{"compound": "TiRuFeAl", "space_group": "F-43m", "method": "BEEF-vdW", "total magnetic moment per atom [μB per atom]": 0.19}
{"compound": "GdCd3", "space_group": "P63/mmc", "method": "HSEsol", "total magnetic moment per atom [μB per atom]": 1.85}
{"compound": "ZrV2Te6", "space_group": "C2/m", "method": "optB88-vdW", "total magnetic moment per atom [μB per atom]": 0.31}
{"compound": "MnPdTe2", "space_group": "R3m", "system": "sheet, 1 layer", "method": "DFT (LDA)", "total magnetic moment per atom [μB per atom]": 0.89}
{"compound": "Mg6MnGa2", "system": "(10-10) film, about 14 Å thick (on the ordered crystal's own axes)", "method": "HSE12s", "remark": "not the ground state", "total magnetic moment per atom [μB per atom]": 0.48}
{"compound": "RbGdTe4", "space_group": "P4/nbm", "method": "DFT (r2SCAN)", "total magnetic moment per atom [μB per atom]": 1.17}
{"compound": "hexagonal Tb2O3(0001) slab", "system": "17.3 Å thick film", "method": "DFT (PBEsol)", "total magnetic moment per atom [μB per atom]": 2.40}
{"compound": "MnHgTe2", "space_group": "R-3m", "method": "HSEsol", "total magnetic moment per atom [μB per atom]": 0.85}